| compound | system | functional | remark | Eth (thermochemical, 0 K) [eV] |
|---|---|---|---|---|
| gas-phase dissociative electron attachment e⁻ + NMe2Pr → (CH3)2NCHCH2CH3 + H⁻ | parent molecule: N,N-dimethylpropylamine | ωB97M-V//ωB97X-D3(BJ) | not checked against measurements | 3.11 |
| gas-phase dissociative electron attachment e⁻ + n-C3F7OCF=CF2 → CF3CF2CFOCFCF2⁻ + F | parent molecule: perfluoro(propyl vinyl ether) | ωB97M-V//ωB97X-D3(BJ) | not checked against measurements | 2.74 |
| gas-phase dissociative electron attachment e⁻ + Pt(MeCp)Me2 → PtMe2⁻ + MeCp | - | ωB97M-V//ωB97X-D3(BJ) | not checked against measurements | 1.40 |
| the gas-phase dissociative electron attachment e⁻ + Rh(NH2)(chd) → Rh(chd)⁻ + NH2 | chd: 1,3-cyclohexadiene | ωB97M-V//ωB97X-D3(BJ) | not checked against measurements | 3.11 |